First-principles data

With r2SCAN+SOC, we obtain for CsIrS2 (space group R-3m, #166) a SOC-induced valence-band spin splitting of 0.00 meV, a valence-band spin-splitting coefficient α of 0.00 eV Å, a spin-splitting energy ΔE (CB) of 0.00 meV and a CB spin-splitting coefficient α of 0.00 eV Å.

Calculations on Ca2YZn4Ge4 (space group Immm) with r2SCAN yield a ħω_p of 3.55 eV, an rms Fermi velocity ⟨v_F²⟩^(1/2) of 5.52 ×10⁵ m/s, a bulk resistivity × electron mean free path of 23.0 ×10⁻¹⁶ Ω m², a smallest principal plasma frequency of 2.19 eV, a Drude plasma energy (maximum over directions) of 4.09 eV and a product of resistivity and electron mean free path along the most favourable axis of 16.9 ×10⁻¹⁶ Ω m².

Calculations on orthorhombic Ag2CrO4 with r2SCAN yield a Bader partial charge averaged over Ag sites of 0.81 e, a Bader partial charge averaged over Cr sites of 2.14 e and a Bader partial charge averaged over O sites of -0.94 e.

With r2SCAN shifted to the HSE06 gap, we obtain for BiLiMgO4 (space group Imma, #74) a RI at 589 nm (along a) of 1.96, a b-axis refractive index at 589 nm of 2.04 and an index of refraction for c-polarized light (589 nm) of 2.14.

Calculations on Ag4Ba5In (space group P4/mmm, #123) with r2SCAN yield a ρλ product along the least favorable axis of 34.2 ×10⁻¹⁶ Ω m².

Calculations on La2Pt3Si4Zn (space group P-4m2, #115) with r2SCAN (remark: metallic, and in good metals electrons carry most of the heat) yield a ratio of bulk to shear moduli (K/G) of 2.17, a P-wave velocity V_P of 4.88 km/s, a speed of sound (transverse waves) of 2.60 km/s, an average acoustic velocity of 2.91 km/s, a θ_D of 329 K and a glass limit of κ_lat of 0.81 W/m-K.

Calculations on SrCr2F6 (space group C2/m) with r2SCAN+U yield a m_h* at 17° from [10−1] of 28 m₀.

With HSE06, we obtain for BiNa2NdTe4 (space group P2/m, #10) (remark: 4f levels left out) a calculated band gap E_g of 1.85 eV.

With r2SCAN shifted to the HSE06 gap, we obtain for Tl2Ni3PdSe6 (space group P-3m1) an ordinary refractive index at 589 nm of 3.59 and an index of refraction for c-polarized light (589 nm) of 3.06.

Calculations on Fe3Si (space group I4/mmm, #139) with r2SCAN yield a shortest Fe–Fe distance of 2.51 Å and a Fe–Si nearest-neighbor distance of 2.51 Å.

Calculations on As3BaSr3 (space group P2_13, #198) with r2SCAN+rVV10 yield a g(E_F) of 0.99 per eV per atom.

Calculations on C15H11BrF3NO2S (space group P21) with r2SCAN+rVV10 yield an electron DOS mass m_de of 4.6 m₀, a CB effective density of states at room temperature of 2.5e+20 per cm³, an energy separation to the next conduction band of 0.00 eV, a density-of-states mass m_d* for holes of 20 m₀, a valence-band effective DOS at room temperature of 2.3e+21 per cm³ and a VB1–VB2 splitting of 0.00 eV.

Calculations on MgNi9Zr2 (space group P4/mmm, #123) with r2SCAN yield a ρλ product along the least favorable axis of 36.8 ×10⁻¹⁶ Ω m² and a current spin polarisation P of 7 %.

Calculations on AlCr2Na3Se6 (space group C2/m, #12) with HSE06 yield a calculated lowest direct bandgap of 1.99 eV.

Calculations on AlIn7 (space group Fm-3m, #225) with r2SCAN yield an imaginary part of the interband dielectric function at 3 eV of 3.4 and an imaginary part of the interband dielectric function at 5 eV of 0.72.

Calculations on Ta2Fe3Ir (space group P63/mmc) with r2SCAN yield a logarithmic volume derivative of the magnetic moment of 1.37 and a bulk modulus B of 209 GPa.